Computed values

crystal; case; method; Bader charge of the S atom in the top atomic layer [e]; second-layer S Bader charge [e]; Bader atomic charge of S in layer 3 [e]; sulfur Bader charge, fourth atomic layer [e]; q_Bader(S), sixth atomic layer [e]
clean (110) surface of GaSb; neutral S atom on Sb's site, surface cell area 1.58 nm²; r2SCAN+rVV10; -0.93; -0.95; -0.93; -0.93; -0.91